First-principles data

[PBEsol] clean Si(001)-2×1, band of the bend of SiH bonded to two Cl and Si (the higher in wavenumber of 2 such; one mode per cell) at the reacting site after the step SiH2Cl2(g) → SiHCl2* + H* (at the two atoms of one dimer (bare Si and bare Si)), 2.4 nm² cell (remark: not checked against measurements; the product may have lower forms; rough, from few k-points): in-plane infrared intensity I_x + I_y per cell = 53 km/mol
[r²SCAN+rVV10] (101) surface of α-cristobalite SiO₂ with 4.9 Q³ silanols/nm², band of the symmetric C-H stretch of CH2 bonded to two C (one mode per cell) at the reacting site after the step O-H* + Si(nPr)(OMe)3 → O-Si(nPr)(OMe)2* + MeOH, 1.6 nm² surface cell (remark: not checked against measurements; the product may have lower forms): surface-normal component of the infrared intensity per cell = 1.5 km/mol